crystal  symmetry  method  shortest distance from H to its first shell of neighbours [Å]  longest distance from H to its first shell of neighbours [Å]
HSbS2  C2/m, no. 12  r2SCAN+D3(BJ)  1.351  1.351